Calculations on BaSe (Fm-3m) (lattice fixed to that of BaS) with B3PW91 yield a computed minimum direct band gap of 3.310 eV. Experiment gives unstrained BaSe (NaCl structure, Fm-3m) a smallest direct gap of 3.66 eV (2 K, at X).
Calculations on K2CdCl4 (I4/mmm) with HSE06@PBE yield a computed minimum direct band gap of 4.923 eV.